First-principles data

Q: What does PBEsol give for aluminum substituting for tungsten at the (211) twin boundary in C11b WSi2 (0.85 nm² per solute atom) (remark: not checked against measurements)?
A: The segregation energy from a substitutional site in bulk WSi2 (negative if bound) (most stable site) is -1.28 eV.